Li3PTeSe3 (space group Cm) by r2SCAN → V/N 24.6 Å^3/atom
tetragonal Y3Sc2GaN6 (space group P4/mmm, #123) by r2SCAN → V/N 12.9 Å^3/atom